Calculated properties

compound & space group & system & functional & remark & total magnetic moment per atom [μ_B/atom] \\
\hline
(1 1 0)-oriented TiTa$_{4}$Mn$_{5}$ surface & #123 & 8.5 Å thick film & DFT (r2SCAN) & doubtful & 0.50 \\
manganese ditelluride (MnTe$_{2}$) & #164 & 2D slab, 3-layer slab & DFT (LDA) & - & 0.76 \\
(0 1 0)-oriented MnFe$_{2}$Co$_{3}$ surface & #65 & 12.0 Å thick film & hybrid DFT (HSE06) & - & 2.64 \\
TiAu & - & thin (100)-oriented layer, roughly 14 Å in thickness, outermost Au sites occupied by Ag & DFT (r2SCAN) & - & 0.65 \\
CoNi$_{2}$ & #141 & - & BEEF-vdW & - & 1.00 \\
Ti$_{4}$AgZn & - & thin (110)-oriented layer, roughly 8 Å in thickness, outermost Ag sites occupied by Au & hybrid DFT (HSE06) & - & 0.43 \\
Rh$_{4}$Co$_{5}$ & #139 & - & rMS-RPBEl & - & 1.29 \\
SrFeB & P4/nmm & - & optB88-vdW & - & 0.25 \\
Fe5Rh & C2/m & (100) surface, 4.3 Å film & r2SCAN+rVV10 & - & 2.72 \\
(1 1 0)-oriented HfTiMnRh surface & #99 & 6.5 Å thick film & DFT (PBEsol) & - & 0.28 \\
YNiF5 & C2/c & - & r2SCAN-L & not the ground state & 0.29 \\
FePd5Cu6 & Immm & (001) surface, 5.7 Å film & DFT (PBEsol) & - & 0.34 \\
(0001)-oriented VPd$_{3}$ surface & #194 & 4.4 Å thick film & DFT (PBEsol) & - & 0.00 \\
IrNi$_{3}$ & #123 & - & DFT (PBEsol) & - & 0.28 \\
(1 1 0)-oriented Fe$_{2}$HfF$_{8}$ surface & #121 & 3.5 Å thick film & HISS & - & 0.73 \\
Mn$_{2}$FePdNi$_{2}$ & #99 & - & DFT (PBEsol) & - & 1.96 \\
copper(II) pyrovanadate (Cu$_{2}$V$_{2}$O$_{7}$) & #43 & (0 1 0)-oriented surface, 15.2 Å thick film & r2SCAN+D3(BJ) & not the ground state & 0.18 \\
(1 0 1)-oriented PtNi$_{5}$ surface & #123 & 12.5 Å thick film & r2SCAN+rVV10 & - & 0.71 \\
VPd$_{6}$CuAu & #8 & - & DFT (LDA) & - & 0.06 \\
LiUN$_{2}$ & #141 & - & DFT (LDA) & - & 0.25 \\
HfMn$_{2}$Al$_{4}$ & #139 & - & rVV10 & - & 0.59 \\
LiTl$_{2}$TiCl$_{6}$ & #148 & - & hybrid DFT (HSE06) & - & 0.10 \\
Tl2ReCl2Br4 & C2/m & (110) surface, 23.0 Å film & HISS & not the ground state & 0.33 \\
Fe$_{3}$Ir$_{8}$ & - & thin (100)-oriented layer, film thickness ~8 Å, {510}-oriented with respect to the parent cubic axes, Pt in place of the outermost Ir & DFT (r2SCAN) & - & 0.98 \\